Formula  System  Method  Remark  (+1/-1) charge transition level above the VBM of Si₀.₅Ge₀.₅ [eV]
H_i near the interface of Si₀.₅Ge₀.₅ pseudomorphically grown on Si(001)  0.0 Å into the Si from interface 1, bonded to 1 Ge + 1 Si at charge +1, bonded to 1 Si at charge -1  DFT (r2SCAN)  one site in one model; the same calculation in HSE06 missed its lab check  0.02